Simulation summary

PBEsol predicts that the (100) surface plane of Ru2CoAl3 [Cmmm, orthorhombic] (6.2 Å film) has an average distance from each atom to its closest neighbor of 2.506 Å, a slab thickness d between the centres of the outermost atoms of 4.186 Å and a minimum distance between any two atoms of 2.444 Å.
MACE-MPA-0 (machine-learned potential) gives Si3GeSn2 [I-4m2, tetragonal] a lowest optical-branch frequency at the BZ center (negative for an imaginary mode) of 72.69 cm⁻¹.
CHGNet 0.3.0 (machine-learned potential) predicts that ThCr2Si2-type BaCo2As2 has a V/N of 19.9 Å^3/atom.
LDA predicts that the (010) surface plane of MgZnO2 [Cm, monoclinic] (4.9 Å film) has an electron affinity (EA) of 3.85 eV.
r²SCAN+D3(BJ) predicts that a two-dimensional (2D) nanosheet of WReS4 [C2/m, monoclinic] (1 layer) has an electron work function of 4.38 eV.
HSE06@PBE gives a sheet of In3GaSe3S [Pm] (2 layers) an ionisation energy of 6.12 eV.
PBE gives the (010) surface plane of Cu2ClI [Pmc21, orthorhombic] (14.0 Å film) an average distance from each atom to its closest neighbor of 2.399 Å, a slab thickness d between the centres of the outermost atoms of 11.99 Å and a minimum distance between any two atoms of 2.285 Å.
SCAN predicts that the (010) surface plane of Al4P3As [Cm, monoclinic] (9.8 Å film) has an electron affinity (EA) of 4.68 eV.
LDA gives NaFe4Sb12 skutterudite a density of electronic states g(E) within roughly 0.4 eV on either side of the Fermi level of 0.687 states/eV per atom, a spin polarization ratio near the Fermi energy of -65.12 % and a largest atomic spin magnetic moment of 0.871 μ_B. When it is measured, the ordered moment is 0.6 μB (filled skutterudite, powder, for Fe, 2 K, neutron diffraction).
MACE-MPA-0 (machine-learned potential) predicts that Ag9In2Sn [P-3m1, trigonal] has an incompressibility of 68 GPa.
LDA predicts that a two-dimensional (2D) nanosheet of arsenic(III) selenide (As2Se3) [C2/m, monoclinic] (2 layers) has an energy of cleavage of 0.36 J/m^2.
revPBE predicts that the (11-20) surface plane of ilmenite cadmium metastannate [R-3, rhombohedral] (5.5 Å film) has an ionisation energy of 6.30 eV.
PBE predicts that the (100) surface plane of Nb4CN2 [I4/mmm, tetragonal] (4.4 Å film) has an average distance from each atom to its closest neighbor of 2.154 Å, a slab thickness d between the centres of the outermost atoms of 2.687 Å and a minimum distance between any two atoms of 2.118 Å.
PBEsol gives η-AuSn4 [Ccce, orthorhombic] a density of electronic states g(E) within roughly 0.2 eV on either side of the Fermi level of 0.453 states/eV per atom.
PBE gives Ba3W2O9 [R-3c, rhombohedral] (remark: doubtful: it includes the strain energy of another functional's geometry) a ΔH_f of -2.71 eV atom⁻¹.
PBEsol predicts that V_Si (q = 0) (site 1 of 2) in HfZrSi2O8 [I-4m2, tetragonal] (36-atom cell) has a net spin magnetic moment per cell of 4 μ_B and a largest atomic spin magnetic moment of 0.705 μ_B.